Calculated properties

As<sub>3</sub>Ga<sub>4</sub>N in Amm2, neutral interstitial lithium atom (Li<sub>i</sub>), pure-element reservoirs, 32-atom supercell / MACE-MPA-0 (machine-learned potential) / formation enthalpy -1.02 eV
SnYCsCl6 in P312, (11-20) surface, 14.3 Å thick / MGGAC / VBM depth below vacuum 6.57 eV
chalcopyrite AgInSe2 in I-42d, (110) surface, 4.3 Å film / DFT (LDA) (remark: doubtful: it includes the strain energy of another functional's geometry) / surface energy 0.39 J m⁻²
AuLa<sub>5</sub>Sn<sub>2</sub> in Pbam, antimony substituting for tin (Sb<sub>Sn</sub>), site fraction 1/8 / AM05 / DOS near E<sub>F</sub> (about ±0.4 eV) 1.101 states/eV per atom
C<sub>3</sub>Ti<sub>3</sub>V in Cmcm, (001) slab, film 4.3 angstroms in thickness / DFT-r2SCAN / avg. NN distance r<sub>NN</sub> 2.017 angstrom / film thickness (nucleus to nucleus) 2.357 angstrom / minimum nearest-neighbour distance 1.929 angstrom
AgIr<sub>2</sub>Mg<sub>6</sub> in P-3m1, cadmium substituting for magnesium (Cd<sub>Mg</sub>) (next to 4 Ir and 10 Mg), site fraction 1/24 / DFT-r2SCAN / substitution energy E<sub>sub</sub> 0.17 eV
Al<sub>3</sub>GaSb<sub>4</sub> in Amm2, tellurium substituting for antimony (Te<sub>Sb</sub>) (next to 4 Al), site fraction 1/16 / PET-MAD-S 1.6+D3(BJ) (machine-learned potential) / substitution energy E<sub>sub</sub> -0.32 eV
Ag<sub>2</sub>GeHgSeTe<sub>3</sub> in Cm, (010) slab, film 4.4 angstroms in thickness / DFT-PBEsol / VBM depth below vacuum 5.49 eV
Cs4FeO3 in P-1, Al substituting for Fe, 1 in 4 / DFT-r2SCAN / substitution energy E<sub>sub</sub> -2.22 eV
CuTeY<sub>2</sub> in P2<sub>1</sub>/m, cobalt substituting for copper (Co<sub>Cu</sub>), site fraction 1/8 / DFT-HSE06 (remark: doubtful: it includes the strain energy of another functional's geometry) / substitution energy E<sub>sub</sub> 0.72 eV
Mg<sub>2</sub>SSe in I-42d, iodine substituting for sulfur (I<sub>S</sub>), I doping level: 25% / DFT-r2SCAN / net μ<sub>spin</sub> per cell 1 Bohr magnetons / largest local spin magnetic moment μ<sub>spin</sub> 0.055 Bohr magnetons
CdO<sub>5</sub>Zn<sub>4</sub> in Imm2, nitrogen substituting for oxygen (N<sub>O</sub>) (next to 2 Cd and 2 Zn), site fraction 1/15 / DFT-r2SCAN / net μ<sub>spin</sub> per cell 1 Bohr magnetons / largest local spin magnetic moment μ<sub>spin</sub> 0.602 Bohr magnetons
HfS<sub>3</sub>SeSn in Imm2, (110) slab, film 5.2 angstroms in thickness / HSE12s (remark: doubtful: it includes the strain energy of another functional's geometry) / surface energy 0.36 J m⁻²
Hf<sub>2</sub>S<sub>7</sub>SeZr<sub>2</sub> in Cm, two-dimensional crystal, 1-layer-thick film / HSE06+D3(BJ) / VBM depth below vacuum 6.79 eV
Ni<sub>3</sub>O<sub>6</sub>Tl in C2/m, (010) slab, film 8.4 angstroms in thickness / DFT-HSE06 / largest local spin magnetic moment μ<sub>spin</sub> 0.876 Bohr magnetons
CoNi<sub>2</sub>RuSi<sub>2</sub> in Pmn2<sub>1</sub> / MACE-MPA-0 (machine-learned potential) / volume per atom 11.5 Å3/atom
Ga<sub>3</sub>NiSi<sub>2</sub>Y<sub>3</sub> in P-62m, (10-10) slab, film 17.6 angstroms in thickness / DFT-r2SCAN / surface energy 1.09 J m⁻²
TaN in P-62m, Ru substituting for Ta (6-fold site), 1 in 18 / DFT-r2SCAN / DOS near E<sub>F</sub> (about ±0.4 eV) 0.166 states/eV per atom
GeHoTi in P4/nmm, (100) slab, film 4.0 angstroms in thickness / DFT-r2SCAN / magnetic moment per atom 1.68 μ_B/atom
BaNiCu2 in R3m, (11-20) surface, 8.3 Å film / DFT-r2SCAN / surface energy 0.93 J m⁻²
Ca<sub>4</sub>SnTe<sub>5</sub> in I4/mmm / DFT-r2SCAN / a-axis lattice constant 4.517 angstrom / lattice parameter c 32.04 angstrom
NP-LaPdSn, (001) slab, film 15.8 angstroms in thickness / DFT-HSE06 (remark: doubtful: it includes the strain energy of another functional's geometry) / surface energy 1.24 J m⁻²
La<sub>4</sub>MgZn in P4/mmm, neutral missing zinc atom (v<sub>Zn</sub>), 24 atoms per supercell / r2SCAN+SOC / DOS near E<sub>F</sub> (about ±0.4 eV) 1.203 states/eV per atom
V3W3Mo in P-1, Re substituting for Mo, 1 in 4 / BEEF-vdW (remark: doubtful: it includes the strain energy of another functional's geometry) / substitution energy E<sub>sub</sub> -0.55 eV
Zr4TiPt in Amm2 / DFT-r2SCAN / ΔH<sub>f</sub> -0.33 eV per atom
PtCoO2 in R-3m, Ni substituting for Co, 25% Ni / DFT-r2SCAN / spin polarization near E<sub>F</sub> 47.24 % / net μ<sub>spin</sub> per cell 1.42 Bohr magnetons / largest local spin magnetic moment μ<sub>spin</sub> 1.329 Bohr magnetons
Cd<sub>2</sub>S<sub>2</sub>Se<sub>3</sub>Zn<sub>3</sub> in R3m, (11-20) slab, film 6.0 angstroms in thickness / PET-OMAD-S (machine-learned potential) / surface energy 0.39 J m⁻²
Pb<sub>2</sub>SeTe in Pmn2<sub>1</sub>, (010) slab, film 12.6 angstroms in thickness / DFT-HSE06 (remark: doubtful: the cell's symmetry or starting geometry may have kept it from a lower structure) / VBM depth below vacuum 4.69 eV
HfPdAgAl in F-43m, Ge substituting for Al, 1 in 8 / vdW-DF2 (remark: doubtful: it includes the strain energy of another functional's geometry) / substitution energy E<sub>sub</sub> 1.09 eV
CsMg<sub>4</sub>P<sub>4</sub>Rb<sub>3</sub> in I4mm / TPSS / harmonic average of the effective mass of holes over crystal directions 0.769 mₑ
CdMg<sub>4</sub>Te<sub>8</sub>Zn<sub>3</sub> in C2 / DFT-r2SCAN / conduction-band effective mass 0.16 mₑ
Zn3SSe2 in I-4m2 / DFT-r2SCAN / volume per atom 21.6 Å3/atom